First-principles data

formula; space group; case; functional; remark; result
orthorhombic tungsten phosphide; -; (100) face, 11.4 Å thick; DFT-r2SCAN; -; density of states within about 0.2 eV of the Fermi level 0.430 states/eV per atom
VTiO4; P-42_1m, No. 113; (100) face, 4.6 Å thick; DFT-PBEsol; -; "density of states within about 0.2 eV of the Fermi level 0.386 states/eV per atom; spin polarisation near the Fermi level 93.67 %; largest spin moment on one atom 0.642 μB"
FeCo2; -; (0001) film, about 12 Å thick ({111} on the underlying cubic axes), with Pt for the outermost Co; DFT (LDA); -; "density of states within about 0.2 eV of the Fermi level 1.037 states/eV per atom; spin polarisation near the Fermi level -30.59 %; largest spin moment on one atom 2.459 μB"
InGaNAs; R3m; -; DFT-PBE; -; density of states within about 0.2 eV of the Fermi level 0.097 states/eV per atom
WTa; Cmmm, No. 65; (010) face, 18.5 Å thick; DFT-PBE; -; density of states within about 0.2 eV of the Fermi level 0.816 states/eV per atom
Al4CoRu; R-3m, No. 166; (11-20) face, 8.1 Å thick; DFT-PBE; -; density of states within about 0.2 eV of the Fermi level 0.628 states/eV per atom
L10 PtCo; -; (110) face, 7.6 Å thick; rVV10; -; "density of states within about 0.2 eV of the Fermi level 1.525 states/eV per atom; spin polarisation near the Fermi level -63.77 %; largest spin moment on one atom 2.005 μB"
WSiGe; Pmmn; (010) surface, 12.1 Å film; DFT-r2SCAN; -; density of states within about 0.2 eV of the Fermi level 0.501 states/eV per atom
TiHfN2; P4/mmm, No. 123; (110) face, 10.9 Å thick; DFT-PBEsol; -; density of states within about 0.2 eV of the Fermi level 0.389 states/eV per atom
SnTaS4; P2/m, No. 10; -; r²SCAN+D3(BJ)-ATM; -; density of states within about 0.2 eV of the Fermi level 0.398 states/eV per atom
diindium tritelluride (In2Te3); R-3m, No. 166; 2D slab, 3L; PBEsol+D3; -; density of states within about 0.2 eV of the Fermi level 0.323 states/eV per atom
Ni3In2Sb2; Cm; -; DFT-PBE; -; density of states within about 0.2 eV of the Fermi level 0.463 states/eV per atom
TiZr4C5; C2/m, No. 12; -; DFT-r2SCAN; -; density of states within about 0.2 eV of the Fermi level 0.132 states/eV per atom
SrPd2P2; I4/mmm; (100) surface, 4.2 Å film; DFT-r2SCAN; doubtful; density of states within about 0.2 eV of the Fermi level 0.270 states/eV per atom
NiCoGeSi; P2_1, No. 4; -; revPBE; -; density of states within about 0.2 eV of the Fermi level 0.449 states/eV per atom
NiPt; -; (100) film, about 9 Å thick ({111} on the underlying cubic axes), with Pd for the outermost Pt; DFT-PBE; -; "density of states within about 0.2 eV of the Fermi level 1.516 states/eV per atom; spin polarisation near the Fermi level -67.61 %; largest spin moment on one atom 0.899 μB"
AgLi; -; (110) slab, ≈13 Å thick, Li → Ti substitution at the outermost Li sites; DFT-PBEsol; doubtful; density of states within about 0.2 eV of the Fermi level 0.769 states/eV per atom
Al2Ga2Sr; Imm2, No. 44; (010) face, 4.5 Å thick; DFT-PBE; -; density of states within about 0.2 eV of the Fermi level 0.577 states/eV per atom
fluorite-type ScH2; Fm-3m; -; WC; -; "density of states within about 0.2 eV of the Fermi level 0.242 states/eV per atom; mean Fermi velocity 5.495 10⁵ m/s"
SnCuAuAg; P3m1, No. 156; (11-20) face, 8.4 Å thick; PBE+D3; doubtful: the k-mesh, or the interpolation on it, may be too coarse; density of states within about 0.2 eV of the Fermi level 0.325 states/eV per atom
Sn8AuPd; C222, No. 21; (010) face, 11.7 Å thick; DFT-PBEsol; -; density of states within about 0.2 eV of the Fermi level 0.452 states/eV per atom
Hf2ZrC3; P-3m1; (10-10) surface, 5.7 Å film; WC; -; density of states within about 0.2 eV of the Fermi level 0.647 states/eV per atom
anti-NiAs-type niobium mononitride; -; (11-20) face, 8.9 Å thick; DFT-PBE; -; density of states within about 0.2 eV of the Fermi level 0.411 states/eV per atom
TiNbO4; I-4m2; -; DFT (LDA); -; "density of states within about 0.2 eV of the Fermi level 0.689 states/eV per atom; largest spin moment on one atom 0.001 μB"